Within PBEsol ΔSCF on r²SCAN+rVV10 geometries, a Cl atom (in BCl2; bonded to B; Cl-B 1.84 Å) of reacted BCl3 (split into BCl2 (on O) and Cl (on Al)) on Al<sub>2</sub>O<sub>3</sub> (amorphous, 7.2 surface F per nm²) (coverage 0.90 × 10¹⁴ cm⁻²) (remark: not checked against measurements; one small patch, and a learned potential made the glass; the surface is metastable, as it has a lower form; other products may be lower) is found to have a core-level Cl 2p3/2 binding-energy shift (relative to Cl bonded to B in gaseous BCl3) of -0.91 eV.
A Cl atom (in Cl3HOTa; bonded to Ta) of the adsorbed product of the step O-TaCl4* + H2O → O-TaCl3(OH)* + HCl (earlier: TaCl5 binds at O-H and loses Cl as HCl) on amorphous InGaZnO<sub>4</sub> bearing 6.9 OH groups per square nanometer (coverage 0.86 × 10¹⁴ cm⁻²) was studied in HSE06 ΔSCF on r²SCAN+rVV10 geometries (remark: not checked against measurements; one small patch, and a learned potential made the glass; the surface is metastable, as it has a lower form; the product may have lower forms), where its core-level Cl 2p3/2 binding-energy shift (relative to Cl bonded to Ta in gaseous TaCl5, the mean over its unlike such atoms) equals -1.88 eV.
Within PBEsol ΔSCF on r²SCAN+rVV10 geometries, a Cl atom (in Cl2Ge; bonded to Ge, and to Si of the surface) of reacted GeCl4 (split into Cl3Ge (on Ni and Si) and Cl (on Si)) on clean NiSi(010) (Pnma setting, b the shortest axis) (coverage 0.89 × 10¹⁴ cm⁻²) (remark: not checked against measurements; the thin slab distorts; the surface is metastable, as it has a lower form; other products may be lower) is found to have a core-level Cl 2p3/2 binding-energy shift (relative to Cl bonded to Ge in gaseous GeCl4, after adding the adsorbate-free surface's work function) of -2.65 eV.
A Cl atom (in Cl3Hf; bonded to Hf; one of 3 alike) of reacted HfCl4 (split into Cl3FHf (with F from the slab, on F) and Cl (on Si)) on fully F-covered Si(111) (one terminal F per top Si) (coverage 0.87 × 10¹⁴ cm⁻²) was studied in r²SCAN ΔSCF on r²SCAN+rVV10 geometries (remark: not checked against measurements; an idealized termination; other products may be lower), where its core-level Cl 2p3/2 binding-energy shift (relative to Cl bonded to Hf in gaseous HfCl4) equals -0.99 eV, its initial-state part of the Cl 2p3/2 shift (relative to Cl bonded to Hf in gaseous HfCl4) equals 0.11 eV and its final-state (screening) part of the Cl 2p3/2 shift (relative to Cl bonded to Hf in gaseous HfCl4) equals -1.10 eV.
Within RPBE ΔSCF on r²SCAN+rVV10 geometries, a Cl atom (bonded to Ti; one of 2 alike) of intact adsorbed TiCl4 on bare Al(111) surface (coverage 0.91 × 10¹⁴ cm⁻²) (remark: not checked against measurements) is found to have a core-level Cl 2p3/2 binding-energy shift (relative to Cl bonded to Ti in gaseous TiCl4, after adding the adsorbate-free surface's work function) of -3.92 eV.
Within RPBE ΔSCF on r²SCAN+rVV10 geometries, a Cl atom (in Cl4W; bonded to W) of the adsorbed product of the step WCl5 → WCl4* + Cl* on bare Ru(0001) surface (coverage 0.99 × 10¹⁴ cm⁻²) (remark: not checked against measurements; the product may have lower forms) is found to have a core-level Cl 2p3/2 binding-energy shift (relative to Cl bonded to H in gaseous HCl, after adding the adsorbate-free surface's work function) of -4.32 eV.
A Cl atom (in Cl2Hf; bonded to Hf) of the adsorbed product of the step HfCl3* → HfCl2* + Cl* (earlier: HfCl4 dissociates at its bond to Cl) on pristine (-111) facet of m-HfO<sub>2</sub> (coverage 0.76 × 10¹⁴ cm⁻²) was studied in PBEsol ΔSCF on r²SCAN+rVV10 geometries (remark: not checked against measurements; the product may have lower forms), where its core-level Cl 2p3/2 binding-energy shift (relative to Cl bonded to Hf in gaseous HfCl4) equals -2.27 eV.
A Cl atom (bonded to Ti of the surface) of reacted MoOCl4 (split into Cl3MoO (on O and Ti) and Cl (on Ti)) on clean anatase TiO<sub>2</sub>(101) (coverage 0.86 × 10¹⁴ cm⁻²) was studied in r²SCAN ΔSCF on r²SCAN+rVV10 geometries (remark: not checked against measurements; other products may be lower), where its core-level Cl 2p3/2 binding-energy shift (relative to Cl bonded to Mo in gaseous MoOCl4) equals -2.63 eV, its initial-state part of the Cl 2p3/2 shift (relative to Cl bonded to Mo in gaseous MoOCl4) equals -1.50 eV and its final-state (screening) part of the Cl 2p3/2 shift (relative to Cl bonded to Mo in gaseous MoOCl4) equals -1.13 eV.
A Cl atom (bonded to Ti, and to Al of the surface; one of 4 alike) of intact adsorbed TiCl4 on clean AlN(10-10) surface (coverage 1.08 × 10¹⁴ cm⁻²) was studied in PBEsol ΔSCF on r²SCAN+rVV10 geometries (remark: not checked against measurements; partly dissociated, with a bond stretched by over 18%), where its core-level Cl 2p3/2 binding-energy shift (relative to Cl bonded to Ti in gaseous TiCl4) equals -1.97 eV.
Within PBEsol ΔSCF on r²SCAN+rVV10 geometries, a Cl atom (in Cl3Hf; bonded to Hf) of the adsorbed product of the step HfCl4 → HfCl3* + Cl* on bare w-ZnO(10-10) (coverage 0.75 × 10¹⁴ cm⁻²) (remark: not checked against measurements; the product may have lower forms) is found to have a core-level Cl 2p3/2 binding-energy shift (relative to Cl bonded to Hf in gaseous HfCl4) of -1.41 eV.
A Cl atom (in Cl3Hf; bonded to Hf; accepting an H bond from O; one of 3 alike) of the adsorbed product of the step O-H* + HfCl4 → O-HfCl3* + HCl on hydroxylated rutile SnO2(110), with 4.7 terminal OH and 4.7 bridging OH per nm² (coverage 0.78 per nm²) was studied in r²SCAN ΔSCF on r²SCAN+rVV10 geometries (remark: not checked against measurements; the product may have lower forms), where its core-level Cl 2p3/2 binding-energy shift (relative to Cl bonded to Hf in gaseous HfCl4) equals -2.34 eV, its initial-state part of the Cl 2p3/2 shift (relative to Cl bonded to Hf in gaseous HfCl4) equals -1.35 eV and its final-state (screening) part of the Cl 2p3/2 shift (relative to Cl bonded to Hf in gaseous HfCl4) equals -0.99 eV.
Within r²SCAN ΔSCF on r²SCAN+rVV10 geometries, a Cl atom (in Cl3Si; bonded to Si; one of 3 alike) of reacted SiHCl3 (split into Cl3Si (on O) and H (on Si)) on SiO<sub>2</sub> (amorphous, dried, strained and exposed Si, free OH: 1.4/nm²) (coverage 0.69 × 10¹⁴ cm⁻²) (remark: not checked against measurements; one small patch, and a learned potential made the glass; the surface is metastable, as it has a lower form; other products may be lower) is found to have a core-level Cl 2p3/2 binding-energy shift (relative to Cl bonded to Si in gaseous SiHCl3) of -0.56 eV, an initial-state part of the Cl 2p3/2 shift (relative to Cl bonded to Si in gaseous SiHCl3) of -0.04 eV and a final-state (screening) part of the Cl 2p3/2 shift (relative to Cl bonded to Si in gaseous SiHCl3) of -0.52 eV.
A Cl atom (bonded to Hf, and to 3 Mo of the surface; one of 2 alike) of intact adsorbed HfCp2Cl2 on bare Mo(110) surface (coverage 0.89 × 10¹⁴ cm⁻²) was studied in r²SCAN ΔSCF on r²SCAN+rVV10 geometries (remark: not checked against measurements; at best metastable, as a reacted form is lower), where its core-level Cl 2p3/2 binding-energy shift (relative to Cl bonded to Hf in gaseous HfCp2Cl2, after adding the adsorbate-free surface's work function) equals 0.33 eV, its initial-state part of the Cl 2p3/2 shift (relative to Cl bonded to Hf in gaseous HfCp2Cl2, after adding the adsorbate-free surface's work function) equals 2.95 eV and its final-state (screening) part of the Cl 2p3/2 shift (relative to Cl bonded to Hf in gaseous HfCp2Cl2, after adding the adsorbate-free surface's work function) equals -2.62 eV.
Within r²SCAN ΔSCF on r²SCAN+rVV10 geometries, a Cl atom (bonded to Zr of the surface; accepting an H bond from O) of reacted SiHCl3 (split into Cl2HSi (on O and Zr) and Cl (on Zr)) on hydroxylated (-111) surface of monoclinic ZrO<sub>2</sub> with 4.5 bridging OH groups per nm² (coverage 0.75 × 10¹⁴ cm⁻²) (remark: not checked against measurements; other products may be lower) is found to have a core-level Cl 2p3/2 binding-energy shift (relative to Cl bonded to Si in gaseous SiHCl3) of -3.51 eV, an initial-state part of the Cl 2p3/2 shift (relative to Cl bonded to Si in gaseous SiHCl3) of -1.67 eV and a final-state (screening) part of the Cl 2p3/2 shift (relative to Cl bonded to Si in gaseous SiHCl3) of -1.84 eV.
A Cl atom (in Cl3Hf; bonded to Hf; accepting an H bond from N; one of 3 alike) of the adsorbed product of the step N-H* + HfCl4 → N-HfCl3* + HCl on TiN(111), with a full layer of NH in the places of the next N (coverage 1.08 per nm²) was studied in RPBE ΔSCF on r²SCAN+rVV10 geometries (remark: not checked against measurements; an idealized termination; the product may have lower forms), where its core-level Cl 2p3/2 binding-energy shift (relative to Cl bonded to Hf in gaseous HfCl4, after adding the adsorbate-free surface's work function) equals -5.11 eV.
A Cl atom (bonded to Si and Co of the surface) of reacted InCl3 (split into Cl2In (on Co and Si) and Cl (on Co and Si)) on (111)-oriented CoSi<sub>2</sub> with a bare surface ending in the atomic planes Si, Co, Si (coverage 0.91 × 10¹⁴ cm⁻²) was studied in PBEsol ΔSCF on r²SCAN+rVV10 geometries (remark: not checked against measurements; other products may be lower), where its core-level Cl 2p3/2 binding-energy shift (relative to Cl bonded to In in gaseous InCl3, after adding the adsorbate-free surface's work function) equals -1.90 eV.
A Cl atom (bonded to Si of the surface) of reacted HCl (split into Cl (on Si) and H (on N)) on adsorbate-free β-Si<sub>3</sub>N<sub>4</sub>(0001) (coverage 0.67 × 10¹⁴ cm⁻²) was studied in PBEsol ΔSCF on r²SCAN+rVV10 geometries (remark: not checked against measurements; the surface is metastable, as it has a lower form; other products may be lower), where its core-level Cl 2p3/2 binding-energy shift (relative to Cl bonded to H in gaseous HCl) equals -2.43 eV.
A Cl atom (in BCl2; bonded to B, and to Ru of the surface; one of 2 alike) of reacted BCl3 (split into BCl2 (on Ru) and Cl (on Al and Ru)) on clean RuAl(110) surface (coverage 1.00 × 10¹⁴ cm⁻²) was studied in r²SCAN ΔSCF on r²SCAN+rVV10 geometries (remark: not checked against measurements; other products may be lower), where its core-level Cl 2p3/2 binding-energy shift (relative to Cl bonded to B in gaseous BCl3, after adding the adsorbate-free surface's work function) equals -2.92 eV, its initial-state part of the Cl 2p3/2 shift (relative to Cl bonded to B in gaseous BCl3, after adding the adsorbate-free surface's work function) equals 0.23 eV and its final-state (screening) part of the Cl 2p3/2 shift (relative to Cl bonded to B in gaseous BCl3, after adding the adsorbate-free surface's work function) equals -3.15 eV.
A Cl atom (in ClIn; bonded to In) of reacted InCl3 (split into ClIn (on Rh) and 2 × Cl (on Rh)) on bare Rh(111) (coverage 1.01 per nm²) was studied in RPBE ΔSCF on r²SCAN+rVV10 geometries (remark: not checked against measurements; other products may be lower; a charge-transfer final state, so the main line may lie higher), where its core-level Cl 2p3/2 binding-energy shift (relative to Cl bonded to In in gaseous InCl3, after adding the adsorbate-free surface's work function) equals -2.82 eV.
A Cl atom (bonded to Al; accepting an H bond from O; one of 3 alike) of intact adsorbed AlCl3 on hydroxylated MgO(111), with 13.1 bridging OH per nm² (coverage 1.09 per nm²) was studied in r²SCAN ΔSCF on r²SCAN+rVV10 geometries (remark: not checked against measurements), where its core-level Cl 2p3/2 binding-energy shift (relative to Cl bonded to Al in gaseous AlCl3) equals -5.92 eV, its initial-state part of the Cl 2p3/2 shift (relative to Cl bonded to Al in gaseous AlCl3) equals -4.78 eV and its final-state (screening) part of the Cl 2p3/2 shift (relative to Cl bonded to Al in gaseous AlCl3) equals -1.14 eV.
Within PBEsol ΔSCF on r²SCAN+rVV10 geometries, a Cl atom (bonded to Al and 2 Ni of the surface) of adsorbed atomic Cl on clean NiAl(110) surface (coverage 1.08 × 10¹⁴ cm⁻²) (remark: not checked against measurements) is found to have a core-level Cl 2p3/2 binding-energy shift (relative to Cl bonded to H in gaseous HCl, after adding the adsorbate-free surface's work function) of -3.64 eV.
Within r²SCAN ΔSCF on r²SCAN+rVV10 geometries, a Cl atom (bonded to 3 Cu of the surface) of reacted Si(nPr)Cl3 (split into C3H7Cl2Si (on Cu) and Cl (on Cu)) on bare Cu(111) surface (coverage 1.14 × 10¹⁴ cm⁻²) (remark: not checked against measurements; other products may be lower) is found to have a core-level Cl 2p3/2 binding-energy shift (relative to Cl bonded to Si in gaseous Si(nPr)Cl3, after adding the adsorbate-free surface's work function) of -2.99 eV, an initial-state part of the Cl 2p3/2 shift (relative to Cl bonded to Si in gaseous Si(nPr)Cl3, after adding the adsorbate-free surface's work function) of 0.18 eV and a final-state (screening) part of the Cl 2p3/2 shift (relative to Cl bonded to Si in gaseous Si(nPr)Cl3, after adding the adsorbate-free surface's work function) of -3.17 eV.
Within RPBE ΔSCF on r²SCAN+rVV10 geometries, a Cl atom (in Cl2HSi; bonded to Si, and to Ti of the surface; one of 2 alike) of reacted SiHCl3 (split into Cl2HSi (on Si and Ti) and Cl (on Ti)) on clean C54-TiSi<sub>2</sub>(001) (coverage 0.64 × 10¹⁴ cm⁻²) (remark: not checked against measurements; the thin slab distorts; the surface is metastable, as it has a lower form; other products may be lower) is found to have a core-level Cl 2p3/2 binding-energy shift (relative to Cl bonded to Si in gaseous SiHCl3, after adding the adsorbate-free surface's work function) of -2.71 eV.
Within r²SCAN ΔSCF on r²SCAN+rVV10 geometries, a Cl atom (bonded to 3 Ir of the surface) of the adsorbed product of the step BCl3 → BCl2* + Cl* on bare Ir(111) (coverage 0.98 per nm²) (remark: not checked against measurements; the product may have lower forms) is found to have a core-level Cl 2p3/2 binding-energy shift (relative to Cl bonded to B in gaseous BCl3, after adding the adsorbate-free surface's work function) of -2.57 eV, an initial-state part of the Cl 2p3/2 shift (relative to Cl bonded to B in gaseous BCl3, after adding the adsorbate-free surface's work function) of 1.32 eV and a final-state (screening) part of the Cl 2p3/2 shift (relative to Cl bonded to B in gaseous BCl3, after adding the adsorbate-free surface's work function) of -3.89 eV.